Simulation summary

* Ca₂ZnAsN (space group P2₁/m, No. 11), valence-band holes: HSE06 with spin–orbit coupling highest power factor over relaxation time (300 K) 6.1 ×10¹⁰ W/(m K² s), highest power factor over relaxation time (600 K) 20 ×10¹⁰ W/(m K² s), highest power factor over relaxation time (900 K) 35 ×10¹⁰ W/(m K² s)
* BiPdSbO₆ (space group P-31c, No. 163), valence-band holes: HSE06 with spin–orbit coupling Seebeck coefficient at 900 K (doping 1e+18 per cm³) 682 μV/K, Seebeck coefficient at 900 K (doping 1e+19 per cm³) 485 μV/K, Seebeck coefficient at 900 K (doping 1e+20 per cm³) 301 μV/K, Seebeck coefficient at 900 K (doping 1e+21 per cm³) 145 μV/K
* Pb₂Te₃ (space group C2/c, No. 15), valence-band holes: r2SCAN with spin–orbit coupling (remark: The undoped crystal's own electrons and holes change the coefficient by 10 μV/K or more up to 10¹⁸ per cm³ at 300 K, up to 10¹⁹ at 600 K and up to 10²⁰ at 900 K, and the second set's often at heavier doping and lower temperature too. Those values hang on the gap, and on giving electrons and holes the same relaxation time. r2SCAN usually makes a gap too narrow. HSE06 gives these bands a gap of 0.42 eV) highest power factor over relaxation time (300 K) 16 ×10¹⁰ W/(m K² s), highest power factor over relaxation time (600 K) 37 ×10¹⁰ W/(m K² s), highest power factor over relaxation time (900 K) 52 ×10¹⁰ W/(m K² s)
* ordered Ba₀.₅Sr₀.₅TiO₃ (space group I4mm, No. 107), Sr(3d) photoemission peak, reference: strontium, in space group 225: r2SCAN binding energy from the valence band top 131.70 eV, binding energy shift -2.50 eV, initial state part of the shift -4.04 eV, screening part of the shift 1.54 eV
* Sr2Cu2ZrS5 (space group C2/m), at 300 K: r2SCAN median speed (heat carriers along the worst direction) 1.5 km/s, median lifetime (heat carriers along the worst direction) 8.5 ps
* scheelite-type gadolinium orthovanadate: r2SCAN specific heat at 300 K 0.415 J/(g K)
* Mn₄OF₆ (space group P4₂/nmc, No. 137): r2SCAN+U isochoric specific heat at 298 K 0.684 J/(g K)
* lanthanum aluminum germanide (LaAlGe) (space group I4₁md, No. 109), electrons in the conduction band: HSE06 with spin–orbit coupling Seebeck coefficient at 300 K (doping 1e+18 per cm³) -9 μV/K, Seebeck coefficient at 300 K (doping 1e+19 per cm³) -12 μV/K, Seebeck coefficient at 300 K (doping 1e+20 per cm³) -35 μV/K, Seebeck coefficient at 300 K (doping 1e+21 per cm³) -45 μV/K
* YAlO₂S (space group P4mm, No. 99), temperature: 300 K: r2SCAN lattice thermal conductivity (a) 27 W/(m K), lattice thermal conductivity (b) 27 W/(m K), lattice thermal conductivity (c) 19 W/(m K)
* YB (space group Cmcm): r2SCAN plasma energy 4.5 eV, root mean square Fermi speed 0.50 ×10⁶ m/s, coupling weighted logarithmic mean phonon energy 25 meV, coupling weighted root mean square phonon energy 39 meV, lambda times mean square phonon energy 680 meV², phonon energy below which half of lambda lies 19 meV
* MgNiAl₄O₈ (space group R3m, No. 160): r2SCAN+U and HSE06 electronic permittivity 3.12, ionic permittivity 5.29, refractive index 1.77, birefringence 0.030, reflectance below the gap 0.077, electronic polarisability 13.0 Å³ per formula unit
* ZrPtSi (space group Pnma, No. 62): r2SCAN percent change of axes for 1 percent of volume (a) 0.36, percent change of axes for 1 percent of volume (b) 0.35, percent change of axes for 1 percent of volume (c) 0.29
* ZnAl4As4Se (space group R3m): r2SCAN mean longitudinal polar phonon 41 meV
* Cu2CdGeSe2S2 (space group C2): r2SCAN vibrational free energy (50 K) 31 meV/atom, vibrational free energy (100 K) 26 meV/atom, vibrational free energy (200 K) 5 meV/atom, vibrational free energy (298 K) -27 meV/atom, vibrational free energy (600 K) -167 meV/atom, vibrational free energy (1000 K) -411 meV/atom
* Cd4BeSe5 (space group I-4): r2SCAN+rVV10 and r2SCAN (remark: signs depend on the cell's orientation) piezoelectric strain coefficient (d14) 6.1 pC/N, piezoelectric strain coefficient (d15) 4.0 pC/N, piezoelectric strain coefficient (d31) 2.5 pC/N, piezoelectric strain coefficient (d36) 5.5 pC/N
* Cu₄MnSi₂S₇ (space group C2, No. 5): r2SCAN and PBEsol+U largest longitudinal e 0.16 C/m², largest longitudinal d 1.7 pC/N, largest shear d 3.8 pC/N, size of hydrostatic d 0.1 pC/N, largest longitudinal g 18.7 mV m/N, largest thickness coupling k2 0.2 %
* AgBiO₂ (space group P2₁/m, No. 11), electrons in the conduction band: r2SCAN with spin–orbit coupling Seebeck coefficient at 900 K (doping 1e+18 per cm³) -556 μV/K, Seebeck coefficient at 900 K (doping 1e+19 per cm³) -360 μV/K, Seebeck coefficient at 900 K (doping 1e+20 per cm³) -179 μV/K, Seebeck coefficient at 900 K (doping 1e+21 per cm³) -87 μV/K
* IrSF (space group R3m), at 300 K: r2SCAN+rVV10 median speed (heat carriers along the best direction) 2.5 km/s, median lifetime (heat carriers along the best direction) 31 ps
* Rb₂Nb₃Cl₉ (space group C2/m, No. 12): r2SCAN+rVV10 vibrational free energy (50 K) 33 meV/atom, vibrational free energy (100 K) 28 meV/atom, vibrational free energy (200 K) 8 meV/atom, vibrational free energy (298 K) -22 meV/atom, vibrational free energy (600 K) -157 meV/atom, vibrational free energy (1000 K) -396 meV/atom
* α-tin(II) selenide (space group Pnma, No. 62), electrons in the conduction band: PBEsol on HSE06 bands with spin–orbit coupling highest phonon energy 23 meV
* SrLaMo₂O₈ (space group I-4, No. 82), temperature: 300 K: r2SCAN+U frequency below which heat is carried (50%) 52 cm-1, frequency below which heat is carried (90%) 159 cm-1
* YCo₁₂B₆ (space group R-3m, No. 166): r2SCAN mean linear thermal expansion at 300 K 9.2 ppm/K, mean linear thermal expansion from 300 to 1000 K 10.7 ppm/K, fully quasi harmonic thermal expansion at 300 K 9.7 ppm/K, electrons part of thermal expansion 0.2 ppm/K, mean Gruneisen parameter at 300 K 1.69, thermal pressure at 300 K 5.9 MPa/K
* ScVSbO₆ (space group C2/c, No. 15), temperature: 300 K: r2SCAN+U lattice thermal conductivity within one 100 nm grain (a) 5.1 W/(m K), lattice thermal conductivity within one 100 nm grain (b) 4.1 W/(m K), lattice thermal conductivity within one 100 nm grain (c) 3.6 W/(m K)
* Sr3PtO6 (space group R-3), at 600 K: r2SCAN frequency below which heat is carried (50%) 44 cm-1, frequency below which heat is carried (90%) 116 cm-1